Calculated properties

The (100) surface of LiBaGaP₂ in C2/m (10.8 Å thick layer) was studied in HSE12, where its ionization energy equals 3.82 eV.
Within DFT-PBEsol, an Ag atom occupying a vanadium lattice site (Ag_V) in α-zinc orthovanadate (1 out of 4) is found to have a substitution energy of 11.94 eV.